Calculated properties

| Formula | Case | Functional | Remark | Result |
|---|---|---|---|---|
| N on Si's site with added H near the interface of nitrided SiO2 on Si(001) | located in Si, interface 1 at a distance of 2.6 Å | TASK | one site in one model; one charge is only metastable; the passivant doesn't stay bonded at the defect; includes a wider rearrangement of the stack; the same calculation in HSE06 missed its lab check | ε(+2/+1) − E_VBM, Si -0.30 eV |
| O vacancy with added 2 H near the interface of HfO2/SiO2 on Si(001) (model 2) | at a depth of 0.0 Å in Si, measured from interface 1 between its upper (001) face and SiO2 | TASK | one site in one model; one charge is only metastable; the same calculation in HSE06 missed its lab check | ε(+2/0) − E_VBM, Si -0.58 eV; ε(+1/0) − E_VBM, Si -1.42 eV |
| O vacancy with 2 F atoms added near the interface between Si4O5N2 and Si(001) | located in Si, interface 2 at a distance of 0.6 Å | HSE06 | one site in one model; one charge is only metastable; a nearby site is lower; a lower state of another sort isn't counted; this method missed its lab check | ε(+2/0) − E_VBM, Si -0.18 eV |